Calculated properties

compound	symmetry	case	functional	remark	net magnetic moment [μB per atom]	experiment
Cu2CoSiS4	I-42m	-	HSEsol	-	0.0	-
rutile VO2	P4_2/mnm	spins alternating (101) planes	LDA	-	0.0	-
rhombohedral LaNdH6	R-3m	-2% uniaxial strain along [11-20]	PBE	-	0.4	-
monoclinic MoNbTi2O8	C2/m	at 4 GPa	LDA+U	-	0.2	-
VPd3	I4/mmm	-	LAK	-	0.4	-
ordered CrI0.5Br2.5	-	2D sheet	r2SCAN+rVV10	-	0.8	-
cubic CeCuBi	F-43m	-	PBE	-	0.3	-
tetragonal Co4Al3Fe	P4/mmm	+3% biaxial strain in the (100) plane	PBE	-	0.7	-
hexagonal CrVS4	P-6m2	+6.75% shear strain between [11-20] and [0001]	vdW-DF-C09	-	0.1	-
orthorhombic Fe2Co3Pt	Cmmm	-1% biaxial strain in the (001) plane	PBE	-	1.8	-
cubic DyPtBi	F-43m	-	HSEsol	-	1.7	-
CaCu5-type GdCo5	-	-	r2SCAN	-	2.5	saturation moment per atom 0.2 μB (hexagonal, 0 K)
orthorhombic Ta3Mn3Sb2	Pmm2	-	PBE	-	0.7	-
Na2VSi3O9	R3	-	PBE+U	-	0.1	-
Co4SnGe	P-6m2	-	LAK	-	0.9	-
monoclinic Cr3SnO8	C2/m	+2.25% biaxial strain in the (001) plane, other dimensions held	LDA	-	0.5	-
tetragonal MnFePt2	P4/mmm	-	PBEsol	not the ground state	1.7	-
Ru5Co4Ni	P4/mmm	-	PBEsol	doubtful	0.6	-
FeO	R-3m	-	PBEsol	-	0.0	-
rhombohedral MnSnSe3	R3	+2% uniaxial strain along [0001]	PBE	-	0.7	-
Mn5FeGe2	Amm2	-	LDA	-	1.0	-
CeRhIn5	P4/mmm	-2.4% biaxial strain in the (001) plane	PBE	-	0.1	-
LiCoF4	P21/c	-3% uniaxial strain along [100]	PBE0	not the ground state	0.7	-
orthorhombic ordered Zr0.5Ti0.5CrFe	Amm2	-1% biaxial strain in the (010) plane	PBE	-	0.3	-